Calculated properties

* bond-breaking step that turns adsorbed CH3CH2CH2CH3 into adsorbed CH3CH2CH2CH2 plus hydrogen adatom on N/Ti-terminated TiN(100): RPBE//rev-vdW-DF2 energy of the transition state relative to the gas-phase reactant 2.03 eV
* the reaction MoO2Br2* → MoO2Br* + Br* on Mo(110) precovered with 3.6 Br per nm², 1.12 nm² cell: optB88-vdW//rev-vdW-DF2 (remark: the same calculation in rev-vdW-DF2 missed its lab check on clean surfaces' barriers; the saddle has no imaginary mode on a rigid slab; the layer rearranges into a higher form than its reference, and a lower one may exist) energy of the transition state relative to the gas-phase reactant -4.50 eV, energy of the transition state less that on the clean surface, both relative to the gas 0.62 eV
* decomposition of adsorbed Si(CH3)3(OC(CF3)(CHC(CF3)(O))) to adsorbed Si(CH3)2(OC(CF3)(CHC(CF3)(O))) and adsorbed CH3 on Ru(0001): RPBE//rev-vdW-DF2 energy of the transition state relative to the gas-phase reactant 1.27 eV
* bond-breaking step that turns adsorbed SiH3I into adsorbed SiH2I plus hydrogen adatom on Si/Ti-terminated Ti5Si3(0001): rev-vdW-DF2 (remark: this method missed its lab check; the program warned about an electronic state; the barrier may be too low, as DFT didn't follow the whole path; it probably has a faster way to split) energy of the transition state relative to the gas-phase reactant -2.50 eV
* cleavage of chlorine from surface-bound SiCl3N(CH3)2, with SiCl2N(CH3)2 and Cl both staying adsorbed, on NbSi2(10-12) terminated by silicon: RPBE//rev-vdW-DF2 energy of the transition state relative to the gas-phase reactant 1.30 eV
* decomposition SiHF3* → SiHF2* + F* over Si-terminated PtSi(011), indexed with b < a < c: RPBE//rev-vdW-DF2 energy of the transition state relative to the gas-phase reactant 1.21 eV
* the reaction NH3* → NH2* + H* on Ir(111) precovered with 1.9 acac per nm², 1.61 nm² cell, acac: acetylacetonate: optB88-vdW//rev-vdW-DF2 (remark: the same calculation in rev-vdW-DF2 missed its lab check on clean surfaces' barriers; any barrier to entering the layer is left out) energy of the transition state relative to the gas-phase reactant -0.04 eV
* SiCl3OC(CH3)(CHC(CH3)(O))* → acac* + SiCl3* on the Si-terminated IrSi(011) surface (b < a < c), acac: acetylacetonate: RPBE//rev-vdW-DF2 energy of the transition state relative to the gas-phase reactant 1.52 eV
* the reaction SiClF3* → SiClF2* + F* on Ni/Si-terminated NiSi(111): RPBE//rev-vdW-DF2 (remark: the saddle is mainly another motion than the bond's breaking) energy of the transition state relative to the gas-phase reactant 1.06 eV
* the reaction SiH3Cl* → SiH2Cl* + H* on Si-terminated CoSi2(111) precovered with 5.4 SiCl per nm², 1.12 nm² cell: RPBE//rev-vdW-DF2 (remark: any barrier to entering the layer is left out; DFT didn't follow the whole path) energy of the transition state relative to the gas-phase reactant 1.11 eV
* cleavage of chlorine from surface-bound SiBrCl3, with SiBrCl2 and Cl both staying adsorbed, on Mo3Si(110) terminated by silicon: RPBE//rev-vdW-DF2 (remark: DFT didn't follow the whole path) energy of the transition state relative to the gas-phase reactant 0.78 eV
* reaction Cu(P(CH3)3)(acac)* → Cu(acac)* + P(CH3)3* on Al-terminated θ-CuAl2(001), acac: acetylacetonate: rev-vdW-DF2 (remark: this method missed its lab check; the barrier may be far too high, as the path may not begin at the reactant's lowest pose) energy of the transition state relative to the gas-phase reactant -3.05 eV
* reaction Rh(acac)(cod)* → Rh(cyclo[CH2CH2CHCHCH2CHCHCH])(acac)* + H* on Rh(111) precovered with 2.5 CH3 per nm², 1.57 nm² cell, acac: acetylacetonate, cod: 1,5-cyclooctadiene: rev-vdW-DF2 (remark: this method missed its lab check on clean surfaces' barriers; the search may have missed a lower arrangement of the layer; any barrier to entering the layer is left out) energy of the transition state relative to the gas-phase reactant -1.63 eV
* the reaction AlFI2* → AlI2* + F* on Al/Rh-terminated RhAl(110): RPBE//rev-vdW-DF2 (remark: only an estimate, as no saddle converged) energy of the transition state relative to the gas-phase reactant -0.80 eV
* H transfer from adsorbed cyclo[CH2CH2CH2CH2CH2] to the Si-terminated tetragonal MoSi2(112) surface to form adsorbed cyclo[CH2CH2CH2CH2CH]: RPBE//rev-vdW-DF2 energy of the transition state relative to the gas-phase reactant 1.67 eV
* the reaction SiBr3N(CH3)2* → SiBr2N(CH3)2* + Br* on Si-terminated C49-TiSi2(021) (axes a < c < b): RPBE//rev-vdW-DF2 energy of the transition state relative to the gas-phase reactant 1.03 eV